Simulation summary

BaLa2PtO5 [P4/mbm, No. 127], Ba antisite on the La site (BaLa), at the chemical potential limit most favorable to the defect | r²SCAN with HSE06 band edges (remark: further charges may be stable) | formation energy with Fermi level in mid gap -0.65 eV
bismuth(III) selenite (Bi2(SeO3)3) [P21/c, No. 14], Pb dopant on a Bi site (PbBi), Wyckoff 4e, fractional coordinates (0.33, 0.13, 0.69), defect formation energy minimized over allowed chemical potentials | r²SCAN with HSE06 band edges | formation energy with Fermi level in mid gap -0.19 eV
ordered Ba0.75Sr0.25O [Cmmm, No. 65], Cl dopant on an O site (ClO), lattice site 4h, frac. coords 0.26 0 0.5, in the growth limit where the defect forms most readily | r²SCAN with HSE06 band edges (remark: further charges may be stable) | formation energy with Fermi level in mid gap -0.53 eV
InAlO3 [P63/mmc, No. 194], Mg dopant on an In site (MgIn), at the chemical potential limit most favorable to the defect | r²SCAN with HSE06 band edges (remark: further charges may be stable) | formation energy with Fermi level in mid gap 0.94 eV